Computed values

palladium selenide (Pd4Se) (P-42_1c) was studied in r2SCAN meta-GGA, where its bulk elastic modulus equals 149 GPa.